Computed values

AgAuMg2 (P4/mmm)
functional: r2SCAN
resistivity times mean free path, ρλ (along c): 9.399 10⁻¹⁶ Ω m²

Al3As5BGa (R3m), (0001)-plane biaxial strain: -1.5%
functional: PBEsol
energy relative to the unstrained cell: 4.943 meV/atom
mean in-plane stress, positive in tension: -2.574 GPa

AgAu3Br3I (Cm)
functional: RS-DDH
computed smallest direct gap: 4.079 eV

Ba2ZnGe (R3m)
functional: PBEsol
formation energy: -0.40 eV per atom